Simulation summary

BEEF-vdW run on Pt₆CrMo (P4/mmm, No. 123), under biaxial strain of +2% in the (100) plane finished: density of states within about 0.2 eV of the Fermi level = 0.872 states/eV per atom, spin polarisation near the Fermi level = 45.23 %, largest spin moment on one atom = 3.261 μB
r2SCAN+D3(BJ) run on C₂H₆N₄Se₂ (P2₁/c, No. 14), pressure: 1.5 GPa (remark: without LO-TO splitting) finished: top optical phonon = 3390 cm⁻¹
HSE06 hybrid DFT run on LiCdSeH (R-3m) finished: volume = 19.1 Å³ per atom
DFT (PBEsol) run on NiCrMo₂N (P4/mmm, No. 123) finished: volume = 12.0 Å³ per atom
HSE06 hybrid DFT run on Zr₃MgAs (Pm3̄m, No. 221) finished: density of states within about 0.2 eV of the Fermi level = 0.537 states/eV per atom
HSE06 hybrid DFT run on Mo₂C (Pbcn, No. 60), under biaxial strain of +1.5% in the (100) plane finished: density of states within about 0.4 eV of the Fermi level = 0.417 states/eV per atom, energy relative to the unstrained cell = 8.560 meV/atom, mean in-plane stress, positive in tension = 7.498 GPa
DFT (PBEsol) run on CuHfF₆ (R3̄m, No. 166), in the unit cell of HfAgF₆ finished: density of states within about 0.2 eV of the Fermi level = 0.522 states/eV per atom, spin polarisation near the Fermi level = -100 %, largest spin moment on one atom = 0.781 μB
HSE06 hybrid DFT run on Y2AuPt3 (P4mm) finished: volume = 19.6 Å³ per atom
DFT (PBEsol) run on Al₃Ga₂InN₆ (P3m1, No. 156) (remark: without LO-TO splitting) finished: top optical phonon = 824 cm⁻¹
DFT (PBEsol) run on Ag2HgGeS2Te2 (Aem2) finished: volume = 26.6 Å³ per atom
WC run on Sr6TaO8 (Fm-3m) (remark: doubtful: it includes the strain energy of another functional's geometry) finished: energy of formation = -2.83 eV per atom
PBEsol+DMFT run on ZrNbSi₂Bi₂ (P4mm, No. 99) finished: largest lasting moment of a d shell in the paramagnet = 0.086 μB, largest instantaneous moment of a d shell = 1.742 μB, mass enhancement of the quasiparticles = 1.041